clean amorphous InGaZnO₄, surface Zn atom (bonded to 3 O, and to N of the adsorbate; 1.5 Å below the adsorbate-free surface's top heavy atom) beside intact adsorbed HfCp(NMe2)3, adsorbed at an areal density of 0.86/nm² by r2SCAN+rVV10 (remark: one small patch, and a learned potential made the glass) → shortest bond length Zn-O 1.95 Å, longest bond length Zn-O 2.09 Å, bond length Zn-N (to the adsorbate) 2.06 Å